First-principles data

* cubic Laves phase NbCr2: optB86b-vdW m_spin(Nb) 0.00 μ_B, m_spin(Cr) 0.00 μ_B